First-principles data

Within RPBE//rev-vdW-DF2, the reaction SiH(CH3)3* → SiH(CH3)2* + CH3* on Ir(111) precovered with 1.9 hfac per nm² (1.61 nm² cell, hfac: hexafluoroacetylacetonate) (remark: the barrier may be too high, as the path starts above the reactants' lowest state; the clean surface's value is doubtful; the clean surface's cell may differ in width; further bonds break past the saddle) is found to have a change in transition-state energy from the clean surface, with both energies relative to the gas of 1.60 eV. the reaction Rh(EtCp)(chd)* + O* → Rh(cyclo[C(CHCH3)CHCHCHCH])(chd)* + OH* on Rh(111) precovered with 7.6 O per nm² (1.57 nm² cell, chd: 1,3-cyclohexadiene) was studied in rev-vdW-DF2 (remark: this method missed its lab check on clean surfaces' barriers; the layer has a lower arrangement that the search missed; the layer rearranges into a lower form than its reference; the search may have missed a lower arrangement of the layer; it binds differently on the clean surface; the clean surface's cell may differ in width), where its change in transition-state energy from the clean surface, with both energies relative to the gas equals 0.96 eV. Within RPBE//rev-vdW-DF2, the elementary step CH3OH* → CH3* + OH* over Ru(0001) in the presence of 5.9 preadsorbed C2H5 species per nm² (supercell area of 1.02 nm²) (remark: the program warned about an electronic state; a lower path, on which other bonds change too, may exist; it binds differently on the clean surface) is found to have a change in transition-state energy from the clean surface, with both energies relative to the gas of 1.28 eV. Within optB88-vdW//rev-vdW-DF2, Mo(PF3)6* → Mo(PF3)5* + PF3* on Mo(110) precovered with 3.4 I atoms/nm² (supercell area of 1.75 nm²) (remark: the same calculation in rev-vdW-DF2 missed its lab check on clean surfaces' barriers; the barrier may be too high, as the path starts above the reactants' lowest state; only an estimate, as no saddle converged; it binds differently on the clean surface; the clean surface's cell may differ in width; the clean surface's value is doubtful) is found to have a change in transition-state energy from the clean surface, with both energies relative to the gas of 0.46 eV.